## amorphous InGaZnO4 (a-InGaZnO4), O atom (of a hydroxyl; neighbours Ga at 1.93 Å (which has 4 O), Ga at 1.95 Å (5 O); H at 0.978 Å; 0.98 Å from the defect) at interstitial H (charge +1; as a hydroxyl; nearest metals Ga at 2.4 Å, Ga at 2.5 Å, Zn at 2.7 Å, Ga at 3.0 Å and Ga at 3.1 Å), broadening of 1 eV, energy axis shifted so the ZnO peak matches experiment
r2SCAN with half a core hole results
remark: such values missed their lab check; a learned potential made the glass
O K-edge absorption threshold (taken at a cross-section of 0.25 Mb): 534.73 eV
intensity-weighted mean energy of the O K-edge absorption (528–548 eV): 539.99 eV
photon energy at the only peak of the oxygen K-edge X-ray absorption spectrum: 538.9 eV